Calculated properties

compound	space group	method	ΔH_f [eV atom⁻¹]
Sn2GePb2	R-3m	HSE06	0.18